Computed values

AsINa$_{4}$ (space group I4$_{1}$/amd); r²SCAN+rVV10; calculated least direct gap 1.23 eV
BO$_{3}$Y (space group Cmcm); HSE06; calculated least direct gap 6.12 eV